Calculated properties

N-vacancy center plus extra H in the near-interface region of the Si2N2O/Si(001) structure, 0.2 angstroms inside the silicon from interface 1 / HSE06 hybrid DFT (remark: one site in one model; the defect moves or rebonds away from this site; not checked against measurements) / binding energy Eb referenced to an isolated H atom, positive for a bound state, with the defect charge unchanged at +1: 1.91 eV
C_O + H near the interface of amorphous Al2O3 on amorphous InGaZn4O7, 6.6 Å from interface 1 on the amorphous InGaZn4O7 side / r2SCAN meta-GGA (remark: one site in one model; includes a wider rearrangement of the stack; an unsure charge correction; the passivant doesn't stay bonded at the defect; its depth differs with its charge; not checked against measurements) / detachment energy of hydrogen as a free atom when the Fermi level lies at the conduction band edge of amorphous InGaZn4O7: 2.88 eV
Mg on Ga's site with added H near the interface of amorphous SiO2 on amorphous InGaZnO4, 2.7 Å into the amorphous InGaZnO4 from interface 1 / r2SCAN meta-GGA (remark: one site in one model; not checked against measurements) / binding energy Eb referenced to an isolated H atom, positive for a bound state, with the defect charge unchanged at +1: 4.27 eV / binding energy Eb referenced to an isolated H atom, positive for a bound state, with the defect charge unchanged at 0: 4.87 eV / binding energy with respect to atomic H (positive = exothermic binding) at EF = EV of amorphous InGaZnO4: 4.54 eV / energy required to remove the H atom to a free atom, with the Fermi level at midgap of amorphous InGaZnO4: 4.38 eV / detachment energy of hydrogen as a free atom when the Fermi level lies at the conduction band edge of amorphous InGaZnO4: 3.62 eV
O-deficient site (V_O) with added H close to the a-HfO2/a-InGaZnO4 interface, 0.8 Å from interface 1 on the amorphous InGaZnO4 side / r2SCAN meta-GGA (remark: one site in one model; a nearby site is lower; a lower state of another sort isn't counted; includes a wider rearrangement of the stack; a lower structure may be missing; the passivant doesn't stay bonded at the defect; not checked against measurements) / binding energy with respect to atomic H (positive = exothermic binding) at EF = EV of amorphous InGaZnO4: 5.09 eV / energy required to remove the H atom to a free atom, with the Fermi level at midgap of amorphous InGaZnO4: 4.33 eV / detachment energy of hydrogen as a free atom when the Fermi level lies at the conduction band edge of amorphous InGaZnO4: 3.58 eV
N on O's site with added H near the interface of amorphous Al2O3 on β-Ga2O3(-201), 3.3 Å into β-Ga2O3 from interface 1 / r2SCAN meta-GGA (remark: one site in one model; the passivant doesn't stay bonded at the defect; not checked against measurements) / binding energy Eb referenced to an isolated H atom, positive for a bound state, with the defect charge unchanged at +1: 4.30 eV / binding energy (positive if bound) relative to a free H atom (Fermi level at the VBM of β-Ga2O3): 3.94 eV
P_Si–H near the SiO2-on-Si(001) interface, model 3, 7.7 angstroms inside the silicon from interface 1 / HSE06 hybrid DFT (remark: one site in one model; not checked against measurements) / binding energy Eb referenced to an isolated H atom, positive for a bound state, with the defect charge unchanged at +1: 0.67 eV
an O vacancy with added H near the interface of SiO2 on the polar faces of 4H-SiC, 5.0 Å into the amorphous SiO2 from interface 1, the Si face, (0001), of 4H-SiC against SiO2 / HSE06 hybrid DFT (remark: one site in one model; not checked against measurements) / binding energy Eb referenced to an isolated H atom, positive for a bound state, with the defect charge unchanged at +1: 4.21 eV / binding energy Eb referenced to an isolated H atom, positive for a bound state, with the defect charge unchanged at 0: 1.85 eV / binding energy of H relative to the gas-phase atom (Fermi energy at the valence-band maximum of 4H-SiC, positive if favourable): 3.59 eV / energy released on binding a free H atom with the Fermi level in the middle of the 4H-SiC band gap: 2.02 eV / H removal energy referenced to the free atom at EF = Ev + Eg of 4H-SiC (positive if bound): 1.85 eV
V_N–H pair near the Si3N4/GaN heterointerface on the polar faces, depth 1.2 Å in a-Si3N4 from interface 1 with the Ga face (0001) of GaN / r2SCAN meta-GGA (remark: one site in one model; the passivant doesn't stay bonded at the defect; not checked against measurements) / binding energy Eb referenced to an isolated H atom, positive for a bound state, with the defect charge unchanged at +2: 3.90 eV / hydrogen binding energy referenced to the free atom (Fermi energy at the GaN valence-band maximum, positive if favourable): 3.39 eV / energy released on binding a free H atom with the Fermi level in the middle of the GaN band gap: 2.70 eV
B on Si's site with added H near the interface of pseudomorphic Si0.75Ge0.25 on Si(001), at a depth of 7.6 Å in the Si0.75Ge0.25 from interface 1 / HSE06 hybrid DFT (remark: one site in one model; the passivant doesn't stay bonded at the defect; not checked against measurements) / binding energy Eb referenced to an isolated H atom, positive for a bound state, with the defect charge unchanged at -1: 0.33 eV
N on Si's site with added H near the interface of HfO2 on Si(001), 1.8 Å into the Si from interface 1, the upper (001) face of Si against HfO2 / HISS (remark: one site in one model; includes a wider rearrangement of the stack; its depth differs with its charge; not checked against measurements) / binding energy Eb referenced to an isolated H atom, positive for a bound state, with the defect charge unchanged at 0: 5.20 eV / binding energy Eb with respect to a free H atom (EF at the Si VBM, Eb > 0 if bound): 4.43 eV / energy required to remove H as a free atom with EF at the center of the Si bandgap: 3.73 eV / binding energy relative to an isolated H atom with the Fermi level at the Si conduction band minimum (positive = bound): 3.02 eV